tetragonal Th$_{16}$As$_2$O$_{29}$ in I$\bar{4}$2m, no. 121 (temperature: 300) was studied in PET-MAD, anharmonic (SCPH), static frequency at 300 K, on a structure that the potential relaxed and DFT didn't, where its static frequency of the lowest Γ-point optical phonon at room temperature from SCPH with a machine-learned potential equals -32 cm⁻¹.